Computed values

Si(100)-(2×1), with one Cl on each dimer atom, etch step Cl2(g) → Cl (held as an anion, near the surface but with no covalent bond to it) + Cl (on the site's own Si and its neighbour Si), with the surface's Si-Si (the named bond) parted (the first reaction of Cl2 near the Si-Si dimer bond of (*Si)2(*SiCl)SiCl; biaxially strained by -2%), 1.14 nm² cell
functional: rev-vdW-DF2//r²SCAN+rVV10
remark: r2SCAN+rVV10 missed its lab check on barriers; another bond may react more easily
E(TS) − E(adsorbed reactants): 0.60 eV
E(TS) − E(separated reactants): 0.42 eV
reverse activation energy: 0.48 eV
overall activation energy (maximum energy increase from any state to any subsequent state): 0.60 eV

low-cristobalite SiO<sub>2</sub>(101) surface with 4.9 Cl per 100 Å², etch step (*O)3SiCl + HCl(g) + H2O(g) → (*O)2SiCl2 + *OH + H2O(g) (HCl breaking the Si-O back bond, with H2O as the proton's relay), 1.63 nm² cell
functional: RPBE//r²SCAN+rVV10
remark: r2SCAN+rVV10 missed its lab check on barriers
E(TS) − E(adsorbed reactants): 2.10 eV
E(TS) − E(separated reactants): 2.12 eV
reverse barrier from the adsorbed products: 0.08 eV

Ge(111) with one H on each top Ge atom, etch step (*Ge)GeF3 + F(g) → *Ge• + GeF4(g) (F• breaking the last Ge-Ge back bond), 1.25 nm² cell
functional: rev-vdW-DF2//r²SCAN+rVV10
remark: r2SCAN+rVV10 missed its lab check on barriers; a barrierless path may exist; a lower path may exist; any barrier to the etchant's arrival is left out; its electronic state is in doubt; no saddle was found; semilocal DFT tends to lower or remove radicals' barriers
activation barrier relative to the initial state: 0.63 eV

β-Si<sub>3</sub>N<sub>4</sub>(0001) with NH<sub>2</sub> and NH coverages of 6.0 and 6.0 nm⁻², etch step (*N)2(*NH)Si(OH) + H2O(g) + NH3(g) → (*N)(*NH)Si(OH)2 + *NH + NH3(g) (H2O breaking the Si-N back bond (to *N), with NH3 as the proton's relay), 1.50 nm² cell
functional: HSE06-D3(BJ)//r²SCAN+rVV10 with a CCSD(T) cluster correction
remark: r2SCAN+rVV10 missed its lab check on barriers
E(TS) − E(adsorbed reactants): 2.47 eV
E(TS) − E(separated reactants): 1.62 eV
reverse barrier from the adsorbed products: 0.91 eV
effective barrier (largest energy rise from an earlier to a later state along the pathway, including desorption): 2.47 eV

bare α-Al2O3(0001), reaction WF5* → WF4* + F* (further dissociation; following WF6 → WF5* + F*; the grafted W is bonded to three O of the surface), 1.37 nm² cell
functional: rev-vdW-DF2//r²SCAN+rVV10
remark: not checked against measurements; a lower path may exist; the starting surface has a lower form
E<sub>act</sub>: 0.05 eV
reverse activation energy: 0.50 eV
overall activation energy, largest rise from any state to a later one: 0.05 eV